Crystal, Case, Method, Remark, Result
S substituting for Al at the Σ5 (310)[001] symmetric tilt grain boundary in CsCl-type IrAl, "substituting on the most open Al site, one solute atom per 0.85 nm²", r2SCAN, not checked against measurements, segregation energy relative to a substitutional site in bulk IrAl (negative = favorable segregation) -1.93 eV
Si on the Ir site at the coincidence interface between IrAl(110) and Ta-terminated TaN(0001) in the WC structure, "one solute atom per 1.14 nm², matched at 9:16 surface cells, rotated by 5.9°, TaN strained by -0.4% and -4.2%", RPBE, "not checked against measurements; an idealized interface, with no sites tried inside the TaN", "segregation energy at the most stable site, relative to a substitutional site in bulk IrAl (negative = favorable segregation) -1.31 eV"